Calculated properties

With DFT-HSE06, we obtain for the (100) surface of LaTeF [P4/nmm] (10.6 Å film) a calculated lowest direct bandgap of 2.034 eV.